At the DFT-PBEsol level, TaV2MoO6 (space group R3) (ε_biax = +1.6% in the (0001) plane) shows a near-Fermi-level density of states (DOS, window half-width ≈ 0.2 eV) of 0.440 states/eV per atom, a spin polarisation near the Fermi level of 73.94 % and a maximum local spin moment of 1.373 μB.

According to DFT-PBEsol, TiRhCoGe (space group R3m) (remark: doubtful: the gap is so narrow that the bands may be inverted) has a directionally averaged hole effective mass (harmonic mean) of 0.455 mₑ.

At the PET-OMat-S (machine-learned potential) level, CuScSeTe (space group R3m) shows a formation energy from the elements of -0.78 eV atom⁻¹.

At the DFT (LDA) level, C14H12Cl6Si2 (space group P-1) (ε_biax = +0.5% in the (001) plane) shows a calculated direct gap E_g,dir of 4.119 eV.